According to r²SCAN on HSE06 geometries, a Rh substitutional on Ga in wurtzite gallium nitride (charge 0, spin 1, about C3v symmetry, nucleus: N with 3 Ga at 1.92 to 1.95 Å and 1 Rh at 2.07 Å, 2.07 Å from the atom with the most spin, mean of 3 alike) (remark: in a test radical the isotropic part was over 25% off the all-electron value) has an isotropic ¹⁴N hfcc of 15.2 MHz and a dipolar hyperfine coupling T of ¹⁴N (A∥ = A_iso + 2T) of 3.49 MHz.
At the HISS level, a Sr substitutional on Hf paired with the Li interstitial in monoclinic hafnium oxide (space group P21/c, No. 14) (net spin 0 μB at charge +1 and 1 μB at charge 0) (remark: one charge is never the lowest (negative U)) shows a mass-weighted displacement ΔQ between charge states +1 and 0 of 7.83 amu^½ Å and a ΔR_max between charge states +1 and 0 of 1.51 Å.
At the r²SCAN+rVV10 level, perovskite BaZrO3 with 1 Zr replaced by Ta and 1 O by N in a supercell of 8 formula units (lowest arrangement found, stress-free, space group P4, pseudocubic axes a ≤ b ≤ c) (remark: not checked against measurements; its symmetry isn't settled) shows an a-axis length of 4.177 Å, a b of 4.177 Å, a unit-cell dimension c of 4.197 Å, a cell volume per formula unit of 73.24 Å3 and a mean octahedron–anion–octahedron bond angle of 178.3 °.
At the HSE06 hybrid DFT level, interstitial hydrogen near the interface between GeO2 and Ge(001) (5.0 Å into the amorphous GeO2 from interface 1, bonded to 1 O at charge +1, bonded to 1 O at charge -1) (remark: one site in one model; a metastable level; includes a wider rearrangement of the stack; the H stays a proton, with its electrons on the stack's own atoms; not converged with the cell's size; this method missed its lab check) shows a 0/-1 CTL with respect to the VBM of Ge of 0.40 eV, an E_C − E_t (0/-1, Ge) of 0.26 eV, a defect level (0/-1) above E_V of a-GeO2 of 3.81 eV and a thermodynamic transition level (0/-1), energy below the conduction band minimum of amorphous GeO2 of 1.38 eV.
According to HSE06 on r²SCAN geometries, interstitial Zn at the Ga core of the 30° Shockley partial in cubic gallium phosphide (space group F-43m, No. 216) (Burgers vector 1/6⟨112⟩, line along ⟨110⟩, glide plane (111), core structure: glide set, with its core atoms paired along the line, one defect per 15.4 Å of line) (remark: not checked against measurements) has an equilibrium charge state q at the dislocation core for E_F = E_VBM + E_g/2 of 0.00 e, a lowest-formation-energy charge state in the bulk crystal, E_F at midgap of 2 e, an ε(+2/0) − E_VBM,bulk at the core of 1.10 eV and a bulk defect level (+2/0) above E_v of 1.26 eV.
At the PBEsol on rescaled r²SCAN geometries level, a free-standing 0.97 nm thick (010) film of orthorhombic hafnium disilicide (space group Cmcm, No. 63) (6 atomic layers, both faces Si-terminated and cut 2.10 Å above the next Hf layer) (remark: this method missed its lab check on elements' work functions) shows a workfunction ϕ of 5.29 eV.
At the r²SCAN on r²SCAN+rVV10 geometries level, one H2O molecule in amorphous phase of La2Si2O7 (at one cell's lowest site, centred 2.14 Å from the nearest atom of the undisturbed glass, closest contact H to O 1.52 Å) (remark: not checked against measurements; a learned potential made the glass; bonds of the glass change; for the intact gas, which may also react with the glass; a lower site may be missing) shows an insertion energy (from the gas phase, negative when bound) of -0.73 eV.
According to rev-vdW-DF2, the reaction Al(CH3)3* → Al(CH3)2* + CH3* on Rh(211) precovered with 1.7 hfac per nm² (1.78 nm² cell, hfac: hexafluoroacetylacetonate) (remark: the layer has a lower arrangement that the search missed; the layer rearranges into a higher form than its reference, and a lower one may exist; the search may have missed a lower arrangement of the layer) has a breaking Al-C bond distance at the TS of 3.31 Å, a magnitude of the TS imaginary frequency with the slab atoms held fixed of 51 cm⁻¹, a q_ads(TS), net Bader charge of 1.00 e and a ZPE correction to the forward barrier of 0.00 eV.
At the HSE06 hybrid DFT level, a F substitutional on O paired with a Hf substitutional on Ge in alpha-quartz germanium dioxide (charge 0, spin 1/2, about C1 symmetry, nucleus: O with 2 Ge at 1.74 to 1.77 Å, 1.77 Å from the atom with the most spin, the higher in isotropic coupling's size of 2 such) (remark: this charge is never the stable one) shows an isotropic hyperfine interaction with the oxygen-17 nucleus of -67.3 MHz, a ¹⁷O anisotropic hfi parameter (A∥ − a)/2 of -23.3 MHz, a ¹⁷O quadrupole coupling constant of -6.71 MHz, a η of 0.75, a ∫(ρ↑ − ρ↓) dV over the atom's Voronoi cell of 0.136 electrons and a N_s↑ − N_s↓ in the atom's PAW sphere of 0.008 electrons.
At the r²SCAN on r²SCAN+rVV10 geometries level, a surface O atom (bonded to Si, and to Mo of the adsorbate; 0.4 Å below the adsorbate-free surface's top heavy atom) beside the adsorbed product of the step O-H* + Mo(NMe2)4 → O-Mo(NMe2)3* + HNMe2 on SiO2(101) (α-cristobalite, single SiOH: 4.9 nm⁻²) (coverage 0.61 per nm²) (remark: the product may have lower forms) shows a ground-state QTAIM charge of O of -1.44 e and an O Bader charge (core-hole state, incl. hole charge) of -0.84 e.
According to PBEsol at r²SCAN's lattice, Cl on O's site next to interstitial O in monoclinic ZrO2 (space group P21/c) (charge +1, at a 3-fold site of O, C1 symmetry) has an O–O bond length at the defect of 1.477 Å.
At the optB88-vdW//rev-vdW-DF2 level, the reaction Ru(CH2CHCH2)2(cod)* → Ru(CH2CHCH2)2* + cod* on Ru(0001) precovered with 10.1 H per nm² (1.59 nm² cell, cod: 1,5-cyclooctadiene) (remark: the same calculation in rev-vdW-DF2 missed its lab check on clean surfaces' barriers; the search may have missed a lower arrangement of the layer; DFT didn't follow the whole path) shows a transition-state energy relative to the adsorbed reactant of 1.82 eV and a TS energy vs. gas-phase reactant of 0.49 eV.
According to DD-PBE0 on HSE06 geometries, substitutional Au paired with substitutional S in diamond cubic silicon (charge +1, spin 1, about C3v symmetry, nucleus: Si with 3 Si at 2.33 to 2.34 Å and 1 Au at 2.40 Å, 2.4 Å from the atom with the most spin, mean of 3 alike) (remark: the ground state is unsure) has a ∫(ρ↑ − ρ↓) dV over the atom's Voronoi cell of 0.240 electrons.
At the LAK ΔSCF on r²SCAN geometries level, a Zn atom (with a share of the trapped electrons; neighbours O at 1.91 and 1.99 Å; nearest metal Ga at 2.35 Å; 4.66 Å from the defect) at interstitial H (charge -1; as a hydroxyl; nearest metals Ga at 2.5 Å, Zn at 2.6 Å, Zn at 2.7 Å, Ga at 2.7 Å and Ga at 3.6 Å) in amorphous Ga-Zn mixed oxide with a molar Ga-to-Zn ratio of 1:1 (remark: not checked against measurements; a learned potential made the glass; metals trap two of the electrons; includes a lasting rearrangement of the glass; without the cell's charged background, about 0.2 eV higher per unit of positive charge) shows a Zn 2p XPS binding energy shift vs. the mean over Zn atoms in the defect-free film of 0.10 eV.
According to r²SCAN on HSE06 geometries, the Pt interstitial in 4H-silicon carbide (space group P63mc, No. 186) (4H polytype, charge +1, spin 1/2, about C1 symmetry) has a net spin magnetization summed over all C sites of 0.73 electrons, a net spin magnetization summed over all Pt sites of 0.14 electrons and a net spin magnetization summed over all Si sites of 0.12 electrons.
According to HSE06 hybrid DFT, a C substitutional on O paired with an Y substitutional on Al in α-alumina (space group R-3c, No. 167) (charge +1, spin 1/2, about C1 symmetry, nucleus: O with 4 Al at 1.84 to 1.99 Å, 2.49 Å from the atom with the most spin) (remark: a lower, rearranged state exists) has an isotropic hyperfine interaction with the oxygen-17 nucleus of -22.7 MHz, a ¹⁷O anisotropic hfi parameter (A∥ − a)/2 of -10.3 MHz, a ¹⁷O quadrupole coupling constant of 2.50 MHz, a η of 0.27, a ∫(ρ↑ − ρ↓) dV over the atom's Voronoi cell of 0.059 electrons and a N_s↑ − N_s↓ in the atom's PAW sphere of 0.003 electrons.